Calculated properties

Pt in place of one Si atom 0.7 Å below the Si/Ti-terminated TiSi(210) surface, axes b < c < a
functional: rev-vdW-DF2
signed vertical distance of Pt above the clean slab's top atoms: -0.76 Å
Pt displacement from the ideal lattice site: 0.11 Å
shortest d(Pt–Si): 2.44 Å
shortest d(Pt–Ti): 2.48 Å
Pt Bader charge: -1.85 e
maximum host-atom displacement Δr_max: 0.08 Å

Mo/Si-terminated tetragonal MoSi2(110) with one Si atom 2.3 Å below the surface replaced by Pt
functional: rev-vdW-DF2
signed vertical distance of Pt above the clean slab's top atoms: -2.15 Å
Pt displacement from the ideal lattice site: 0.17 Å
shortest d(Pt–Si): 2.46 Å
shortest d(Pt–Mo): 2.67 Å
Pt Bader charge: -1.18 e
maximum host-atom displacement Δr_max: 0.18 Å